First-principles data

LDA run on monoclinic Ti2Se3 (space group P21/m), (0 1 0) surface plane, t_film = 7.0 Å (remark: doubtful: the gap is so narrow that the bands may be crossed or inverted) finished: calculated band gap = 0.13 eV
GGA-PBEsol run on tetragonal CrCo4 (space group I4/m), (1 1 0) surface plane, t_film = 11.6 Å (remark: doubtful) finished: N(E) within ~0.2 eV of EF = 1.581 states/eV per atom, spin polarization near the Fermi level = -30.70 %, maximum spin magnetic moment on a single atom = 1.569 Bohr magnetons
GGA-PBEsol run on A15 Ti3Ir, Ti-site W, on 1 of 24 sublattice sites finished: energy of substitution = 0.16 eV
r²SCAN run on stannite-type Cu2ZnGeS4, Zn-site Ni, on 1 of 4 sublattice sites finished: a = 5.276 Å, length of lattice vector c = 10.54 Å, ⟨d⟩ from the doped site to its 4 NNs = 2.247 Å, ΔV/V (per-atom volumes) = -0.986 %